Formula, System, Method, Result
rock-salt titanium nitride, -, optB88-vdW, mean density of states in a window of roughly ±0.2 eV centred on EF 0.432 states/eV per atom; average vF 6.887 10⁵ m/s
HfSnSe2Te2, 2D sheet, r2SCAN+rVV10, mean density of states in a window of roughly ±0.2 eV centred on EF 0.227 states/eV per atom